PtPd3Ni4 (I4/mmm) by PBEsol+DMFT -> largest paramagnetic-state d-shell local moment at long times 0.531 Bohr magnetons, largest instantaneous d-electron local moment 1.062 Bohr magnetons, quasiparticle mass enhancement 1/Z 2.228
SrTl3, (111) film, about 8 Å thick, with Ba for the outermost Sr by PBEsol -> mean distance to the closest neighbouring atom 3.351 Å, thickness t measured between outermost atomic centres 6.262 Å, first-neighbor distance from a substitutional site to the film's host atoms 3.472 Å
Mo₃VNb (No. 15), W_Mo defect (next to 7 Mo, 6 Nb and 1 V), site fraction 1/18 by SOGGA -> density of states within about 0.4 eV of the Fermi energy 0.628 states/eV per atom
Rh₂Ir₇ (No. 162) by vdW-DF2 -> density of states within about 0.2 eV of the Fermi energy 1.045 states/eV per atom
MoW₂Ta (No. 216) by HSE06 -> density of states within about 0.2 eV of the Fermi energy 0.345 states/eV per atom, average vF 8.931 10⁵ m/s
Mg3La3Pd2In (P-62m), (10-10) surface, 19.6 Å film by r2SCAN+SOC (remark: doubtful: it includes the strain energy of another functional's geometry) -> surface energy 0.99 J m⁻²
V₂Se₃ (No. 11) by HSE06 -> density of states within about 0.2 eV of the Fermi energy 0.289 states/eV per atom
PtPdNi2Si2 (P4mm) by r2SCAN -> length of lattice vector a 3.542 Å, cell length c 6.022 Å
Ag3Sn (Imm2), (100) surface, 7.8 Å film by r2SCAN -> workfunction 4.08 eV
Ga₈Ni₄Ca (No. 12), Cd_Ga defect (site 3 of 4), site fraction 1/16 by MACE-MPA-0 (machine-learned potential) -> substitution energy 0.75 eV
LaYSeS (R3m), (11-20) surface, 12.1 Å film by mBEEF -> workfunction 2.46 eV
RuFeP4 (P2/m), (110) surface, 12.2 Å film by HSE06 -> calculated lowest direct bandgap 0.316 eV
ordered Sr₀.₅Ca₁.₅Ge (No. 26) by PBEsol -> volume 28.5 Å3/atom
InIr₇ (No. 225), neutral Vac_In defect, 32-atom simulation cell, In-rich chemical potentials by PET-MAD-S 1.6 (machine-learned potential) -> energy of formation 1.41 eV
Ni₂LiIO₆ (No. 146) by PBEsol -> maximum spin magnetic moment on a single atom 1.328 Bohr magnetons
Cd₃PbS₄ (No. 8) by PBEsol -> Voigt–Reuss–Hill shear modulus 12.39 GPa, aggregate Young's modulus Y (VRH) 33.50 GPa, Poisson's ratio (Hill) 0.352, longitudinal wave speed cL in a polycrystal 3.128 km s⁻¹, polycrystalline shear wave velocity 1.494 km s⁻¹
Ag5Cu4 (P31m), Cd substituting for Ag (next to 8 Ag and 4 Cu), 6.67% Cd by r2SCAN (remark: doubtful) -> density of states within about 0.4 eV of the Fermi energy 0.311 states/eV per atom
ZnPtRhTi (No. 119) by PBEsol+DMFT -> largest paramagnetic-state d-shell local moment at long times 0.092 Bohr magnetons, largest instantaneous d-electron local moment 1.564 Bohr magnetons
Sc₈Si₃Te₄Se (No. 166), W_Sc defect (next to 3 Si and 3 Te), site fraction 1/16 by r2SCAN+SOC -> density of states within about 0.4 eV of the Fermi energy 0.386 states/eV per atom
CuRuMo₂ (No. 99), Pb_Mo defect (next to 2 Cu, 8 Mo and 4 Ru), site fraction 1/16 by r2SCAN (remark: doubtful: it includes the strain energy of another functional's geometry) -> substitution energy 1.62 eV
Fe₂B (No. 140), Ga_B defect, dopant: Ga, 6.25% by r2SCAN -> density of states within about 0.4 eV of the Fermi energy 0.479 states/eV per atom, spin polarisation near the Fermi level -37.85 %, net spin magnetic moment per cell 72.16 Bohr magnetons, maximum spin magnetic moment on a single atom 2.447 Bohr magnetons
AlPt₂Mg (No. 139), neutral Vac_Al defect, 32-site supercell, all Δμ = 0 relative to the elemental phases by TM -> energy of formation 2.15 eV
Sc₄SbS₂ (No. 63) by WC -> calculated energy band gap 0.00 eV
Ga₈PAs₄Sb₃ (No. 160), neutral Vac_Ga defect (site 5 of 8), 48-atom supercell by r2SCAN -> avg. 1NN radial relaxation around the defect (+ outward, − inward) -0.361 Å, maximum atomic displacement in the host lattice 0.381 Å
1T-PtS₂, Ta_Pt defect, site fraction 1/9 by PET-OMat-S (machine-learned potential) (remark: doubtful: it includes the strain energy of another functional's geometry) -> substitution energy -1.16 eV
CuIrCa₂N (No. 123), Sn_Ir defect, site fraction 1/6 by r2SCAN+SOC (remark: doubtful: it includes the strain energy of another functional's geometry) -> substitution energy 2.03 eV
Sn₂AuPd₈(001) surface (No. 71), slab thickness = 6.0 Å by r2SCAN -> density of states within about 0.2 eV of the Fermi energy 0.787 states/eV per atom
V3NiO8 (C2), neutral H interstitial, 24-atom cell, from the pure elements by PBEsol -> energy of formation -0.08 eV
Mg2SbAs3 (Cmc21) by PBEsol -> me* 0.36 mₑ
SnGeTe₃, Al_Ge defect in a sheet, site fraction 1/6 by HSE06 -> substitution energy -0.58 eV
TiAg₂Cs₂S₄ (No. 132), Zr_Ti defect, site fraction 1/4 by HSE06 -> substitution energy -0.38 eV
CoKCl₃(10-10) surface (No. 194), slab thickness = 11.8 Å by SCAN+rVV10 -> net magnetization 0.60 Bohr magnetons per atom